PBEsol predicts that the NbSiC2(11-20) surface (space group R3m, #160) (8.0-Å-thick slab) has a mean distance to the nearest neighbour of 1.902 Å, a distance between the film's outermost nuclei of 6.495 Å and a shortest distance between two atoms of 1.811 Å.

PBEsol+D3(BJ) gives Al3InGa2As6 (space group P1, #1) (remark: doubtful: it includes the strain energy of another functional's geometry) a formation energy of -0.30 eV/atom.

SevenNet-l3i5 (machine-learned potential) predicts that the point defect Co(Ni) in nickel monoaluminide (NiAl) (space group R-3m, #166) (1-in-16 replacement) has a substitution energy of 0.30 eV.

PBE gives the point defect W(Mo)^0 in ordered W0.5Mo0.5SeTe (space group P-6m2, #187) (24-atom cell, chemical potentials of the pure elements) (remark: doubtful: it includes the strain energy of another functional's geometry) a formation energy of 0.61 eV.

PBEsol gives ordered Si2.5Ge0.5C2 (space group Cm, #8) a formation energy of 0.00 eV/atom.

r2SCAN gives Sn substituting for Sb in Mg6GaSb (space group Pmm2) (1 in 4) a lattice constant a of 5.045 Å, a lattice constant b of 6.185 Å, a lattice constant c of 5.520 Å, a mean distance from the doped site to its 12 nearest neighbours of 3.133 Å and a change in volume per atom of -0.230 %.

PBE gives the face-centered cubic cobalt metal(111) surface (6.1-Å-thick slab) a density of states within about 0.2 eV of the Fermi level of 1.309 states/eV per atom, a spin polarisation near the Fermi level of -78.19 % and a largest spin moment on one atom of 1.699 μB.

SevenNet-l3i5 (machine-learned potential) predicts that the Zr2InC MAX phase(11-20) surface (8.3-Å-thick slab) has a surface energy of 1.51 J/m2.

vdW-DF-cx predicts that the TaW(010) surface (space group Cmmm, #65) (13.9-Å-thick slab) (remark: doubtful: it includes the strain energy of another functional's geometry) has a surface energy of 3.32 J/m2.

PBEsol+D3 gives the ordered Mg0.5Zn0.5Se(11-20) surface (space group R3m, #160) (8.2-Å-thick slab) a surface energy of 0.67 J/m2.

PBE predicts that zincblende cadmium monoxide has a lattice constant a of 5.127 Å, a density of 6.330 g/cm³, a mean distance to the nearest neighbour of 2.220 Å and a shortest distance between two atoms of 2.220 Å. Experiment gives CdO (rock-salt, Fm-3m) a density of 8.15 g/cm³.

r2SCAN predicts that a neutral N interstitial in InAlN2 (space group P3m1) (36-atom cell) has a net spin moment of the cell of 1 μB and a largest spin moment on one atom of 0.416 μB.